DFT results

compound	symmetry	functional	result
tetragonal Y5Pd4Pt	P4/mmm, No. 123	r2SCAN meta-GGA	Drude plasma frequency 6.01 eV; rms electron group velocity at E_F 7.26 ×10⁵ m/s; figure of merit ρ_0λ 10.2 ×10⁻¹⁶ Ω m²; lowest plasma frequency ω_p 5.85 eV; maximum Drude plasma frequency 6.09 eV; ρ_0λ along the best axis 9.79 ×10⁻¹⁶ Ω m²
tetragonal CuAuSn	I4/mmm, No. 139	r2SCAN meta-GGA	Drude plasma frequency 7.14 eV; rms electron group velocity at E_F 11.1 ×10⁵ m/s; figure of merit ρ_0λ 11.2 ×10⁻¹⁶ Ω m²; lowest plasma frequency ω_p 5.39 eV; maximum Drude plasma frequency 7.87 eV; ρ_0λ along the best axis 9.50 ×10⁻¹⁶ Ω m²
HfCuAl	P-6m2	r2SCAN meta-GGA	Drude plasma frequency 4.21 eV; rms electron group velocity at E_F 4.91 ×10⁵ m/s; figure of merit ρ_0λ 14.0 ×10⁻¹⁶ Ω m²; lowest plasma frequency ω_p 4.03 eV; maximum Drude plasma frequency 4.55 eV; ρ_0λ along the best axis 11.7 ×10⁻¹⁶ Ω m²
orthorhombic FeIrPt2	Cmmm, No. 65	r2SCAN meta-GGA	Drude plasma frequency 6.66 eV; rms electron group velocity at E_F 5.65 ×10⁵ m/s; figure of merit ρ_0λ 7.03 ×10⁻¹⁶ Ω m²; lowest plasma frequency ω_p 6.10 eV; maximum Drude plasma frequency 7.50 eV; ρ_0λ along the best axis 5.41 ×10⁻¹⁶ Ω m²
tetragonal Cs2Lu2Sb2S	I4/mmm, No. 139	r2SCAN+rVV10	Drude plasma frequency 1.10 eV; rms electron group velocity at E_F 2.57 ×10⁵ m/s; figure of merit ρ_0λ 135 ×10⁻¹⁶ Ω m²; lowest plasma frequency ω_p 0.54 eV; maximum Drude plasma frequency 1.29 eV; ρ_0λ along the best axis 111 ×10⁻¹⁶ Ω m²
Pd6Ag2Sn	C2/m	r2SCAN meta-GGA	Drude plasma frequency 4.85 eV; rms electron group velocity at E_F 6.33 ×10⁵ m/s; figure of merit ρ_0λ 14.2 ×10⁻¹⁶ Ω m²; lowest plasma frequency ω_p 4.41 eV; maximum Drude plasma frequency 5.16 eV; ρ_0λ along the best axis 12.8 ×10⁻¹⁶ Ω m²
hexagonal Y2Ni12P7	P-6, No. 174	r2SCAN meta-GGA	Drude plasma frequency 1.92 eV; rms electron group velocity at E_F 1.88 ×10⁵ m/s; figure of merit ρ_0λ 28.3 ×10⁻¹⁶ Ω m²; lowest plasma frequency ω_p 1.22 eV; maximum Drude plasma frequency 2.84 eV; ρ_0λ along the best axis 14.0 ×10⁻¹⁶ Ω m²
orthorhombic Hf3Ni4P4	Immm, No. 71	r2SCAN meta-GGA	Drude plasma frequency 2.58 eV; rms electron group velocity at E_F 3.32 ×10⁵ m/s; figure of merit ρ_0λ 26.5 ×10⁻¹⁶ Ω m²; lowest plasma frequency ω_p 2.16 eV; maximum Drude plasma frequency 2.97 eV; ρ_0λ along the best axis 20.2 ×10⁻¹⁶ Ω m²
tetragonal SrZrRh2	P4/mmm, No. 123	r2SCAN meta-GGA	Drude plasma frequency 4.10 eV; rms electron group velocity at E_F 6.38 ×10⁵ m/s; figure of merit ρ_0λ 19.5 ×10⁻¹⁶ Ω m²; lowest plasma frequency ω_p 4.00 eV; maximum Drude plasma frequency 4.29 eV; ρ_0λ along the best axis 17.5 ×10⁻¹⁶ Ω m²
monoclinic AgCoSe4	P2/m, No. 10	r2SCAN meta-GGA	Drude plasma frequency 1.52 eV; rms electron group velocity at E_F 2.97 ×10⁵ m/s; figure of merit ρ_0λ 67.6 ×10⁻¹⁶ Ω m²; lowest plasma frequency ω_p 0.74 eV; maximum Drude plasma frequency 1.84 eV; ρ_0λ along the best axis 47.4 ×10⁻¹⁶ Ω m²
AcMg6In2	P4/mmm	r2SCAN meta-GGA	Drude plasma frequency 4.80 eV; rms electron group velocity at E_F 8.07 ×10⁵ m/s; figure of merit ρ_0λ 18.0 ×10⁻¹⁶ Ω m²; lowest plasma frequency ω_p 4.67 eV; maximum Drude plasma frequency 5.06 eV; ρ_0λ along the best axis 16.1 ×10⁻¹⁶ Ω m²
La3NiRh2InSn2	Amm2	r2SCAN meta-GGA	Drude plasma frequency 2.87 eV; rms electron group velocity at E_F 3.13 ×10⁵ m/s; figure of merit ρ_0λ 20.7 ×10⁻¹⁶ Ω m²; lowest plasma frequency ω_p 2.41 eV; maximum Drude plasma frequency 3.38 eV; ρ_0λ along the best axis 15.8 ×10⁻¹⁶ Ω m²
cubic LiGdPt4	F-43m, No. 216	r2SCAN meta-GGA	Drude plasma frequency 4.86 eV; rms electron group velocity at E_F 4.60 ×10⁵ m/s; figure of merit ρ_0λ 11.0 ×10⁻¹⁶ Ω m²; degree of spin polarization of the current 14 %
monoclinic Ru2Rh5Pt5	C2/m, No. 12	r2SCAN meta-GGA	Drude plasma frequency 4.76 eV; rms electron group velocity at E_F 3.26 ×10⁵ m/s; figure of merit ρ_0λ 7.91 ×10⁻¹⁶ Ω m²; lowest plasma frequency ω_p 4.54 eV; maximum Drude plasma frequency 4.97 eV; ρ_0λ along the best axis 7.19 ×10⁻¹⁶ Ω m²
orthorhombic Ag3BiTe4	Pmn21, No. 31	r2SCAN+rVV10	Drude plasma frequency 1.77 eV; rms electron group velocity at E_F 2.49 ×10⁵ m/s; figure of merit ρ_0λ 40.8 ×10⁻¹⁶ Ω m²; lowest plasma frequency ω_p 1.45 eV; maximum Drude plasma frequency 2.00 eV; ρ_0λ along the best axis 33.3 ×10⁻¹⁶ Ω m²
tetragonal ScFeSi	I4/mmm, No. 139	r2SCAN meta-GGA	Drude plasma frequency 3.20 eV; rms electron group velocity at E_F 3.20 ×10⁵ m/s; figure of merit ρ_0λ 16.2 ×10⁻¹⁶ Ω m²; lowest plasma frequency ω_p 3.16 eV; maximum Drude plasma frequency 3.26 eV; ρ_0λ along the best axis 16.2 ×10⁻¹⁶ Ω m²
hexagonal Zr4InGeN2	P-6m2, No. 187	r2SCAN meta-GGA	Drude plasma frequency 4.20 eV; rms electron group velocity at E_F 5.17 ×10⁵ m/s; figure of merit ρ_0λ 16.0 ×10⁻¹⁶ Ω m²; lowest plasma frequency ω_p 2.73 eV; maximum Drude plasma frequency 4.77 eV; ρ_0λ along the best axis 12.9 ×10⁻¹⁶ Ω m²
hexagonal ScCo2Ga3	P6/mmm, No. 191	r2SCAN meta-GGA	Drude plasma frequency 2.59 eV; rms electron group velocity at E_F 2.37 ×10⁵ m/s; figure of merit ρ_0λ 20.4 ×10⁻¹⁶ Ω m²; lowest plasma frequency ω_p 2.22 eV; maximum Drude plasma frequency 3.20 eV; ρ_0λ along the best axis 16.2 ×10⁻¹⁶ Ω m²
TaCo4Zn3	I4/mmm	r2SCAN meta-GGA	Drude plasma frequency 2.54 eV; rms electron group velocity at E_F 2.88 ×10⁵ m/s; figure of merit ρ_0λ 23.7 ×10⁻¹⁶ Ω m²; lowest plasma frequency ω_p 1.71 eV; maximum Drude plasma frequency 2.87 eV; ρ_0λ along the best axis 19.7 ×10⁻¹⁶ Ω m²
tetragonal TaV4Sb4	I4/m, No. 87	r2SCAN meta-GGA	Drude plasma frequency 1.46 eV; rms electron group velocity at E_F 1.96 ×10⁵ m/s; figure of merit ρ_0λ 48.0 ×10⁻¹⁶ Ω m²; lowest plasma frequency ω_p 1.16 eV; maximum Drude plasma frequency 1.93 eV; ρ_0λ along the best axis 28.6 ×10⁻¹⁶ Ω m²
tetragonal HfTaGa6	P4/mmm, No. 123	r2SCAN meta-GGA	Drude plasma frequency 3.60 eV; rms electron group velocity at E_F 7.22 ×10⁵ m/s; figure of merit ρ_0λ 28.6 ×10⁻¹⁶ Ω m²; lowest plasma frequency ω_p 3.22 eV; maximum Drude plasma frequency 3.77 eV; ρ_0λ along the best axis 26.1 ×10⁻¹⁶ Ω m²
Ba3Cu2Ge4	C2/m	r2SCAN meta-GGA	Drude plasma frequency 2.70 eV; rms electron group velocity at E_F 3.21 ×10⁵ m/s; figure of merit ρ_0λ 26.9 ×10⁻¹⁶ Ω m²; lowest plasma frequency ω_p 1.56 eV; maximum Drude plasma frequency 3.22 eV; ρ_0λ along the best axis 20.5 ×10⁻¹⁶ Ω m²
monoclinic Ca2Au7Al3	P2/m, No. 10	r2SCAN meta-GGA	Drude plasma frequency 5.52 eV; rms electron group velocity at E_F 7.91 ×10⁵ m/s; figure of merit ρ_0λ 13.8 ×10⁻¹⁶ Ω m²; lowest plasma frequency ω_p 4.76 eV; maximum Drude plasma frequency 6.36 eV; ρ_0λ along the best axis 11.2 ×10⁻¹⁶ Ω m²
rhombohedral TlEuS2	R-3m, No. 166	r2SCAN+rVV10	Drude plasma frequency 1.13 eV; rms electron group velocity at E_F 1.37 ×10⁵ m/s; figure of merit ρ_0λ 56.2 ×10⁻¹⁶ Ω m²; lowest plasma frequency ω_p 0.60 eV; maximum Drude plasma frequency 1.32 eV; ρ_0λ along the best axis 41.4 ×10⁻¹⁶ Ω m²